DFT-r2SCAN run on rhombohedral Sc₃MgCo₈ (#160) finished: magnesium site moment = -0.10 Bohr magnetons
DFT-r2SCAN run on Ba2Mg4Sn3Ge (P-4m2) finished: real part of the relative permittivity at 633 nm = 11, imaginary dielectric function ε_2(633 nm) = 12
DFT-r2SCAN run on orthorhombic Y₃RhIr₂In₂Sn (#38) finished: mean net atomic charge of Y from Bader analysis = 1.70 e, mean net atomic charge of Rh from Bader analysis = -1.32 e, mean net atomic charge of Ir from Bader analysis = -1.92 e, mean net atomic charge of In from Bader analysis = 0.03 e, mean net atomic charge of Sn from Bader analysis = 0.00 e
r2SCAN+rVV10 run on orthorhombic Ta₂PdTe₅ (#63) finished: formation energy from the elements = -0.4 eV per atom
DFT-r2SCAN run on Sc6GaAs2Se3 (C2/m) finished: mean Bader atomic volume of scandium = 11.5 Å^3, mean Bader atomic volume of gallium = 29.9 Å^3, mean Bader atomic volume of arsenic = 29.9 Å^3, mean Bader atomic volume of selenium = 29.8 Å^3
DFT-r2SCAN run on monoclinic YbZr(PO₄)₂ (#5) finished: mean atomic volume = 12 Å³/atom
DFT-r2SCAN run on tetragonal Sr₂Rh₃IrSb₄ (#115) finished: magnetization M = 0.0 μ_B/atom
DFT-r2SCAN run on tetragonal VGeSb (#129) finished: per-atom electron population of the occupied Sb(5s) states = 1.6, centre of gravity of the occupied Sb 5s states with respect to the Fermi energy = -9.75 eV, per-atom electron population of the occupied Sb(5p) states = 3.4, centre of gravity of the occupied Sb 5p states with respect to the Fermi energy = -3.70 eV
DFT-r2SCAN run on triclinic NpMoO₄(OH)₂ (#2) finished: modulus of the Np atomic spin moment with SO coupling = 2.33 Bohr magnetons, total spin mag. moment incl. SO coupling = 2.87 μB per formula unit
DFT-r2SCAN run on Na2In2ZrS6 (C2/m) finished: shortest Zr–S distance = 2.59 Å, shortest In–S distance = 2.62 Å, shortest Na–S distance = 2.88 Å
DFT-r2SCAN run on Sc2Pt9Bi (P4/mmm) finished: ρλ along the worst axis = 27.7 ×10⁻¹⁶ Ω m²
DFT-r2SCAN run on Ti4Co3Ir (R-3m) finished: absorptive part of the interband relative permittivity at 3 eV = 27, absorptive part of the interband relative permittivity at 5 eV = 12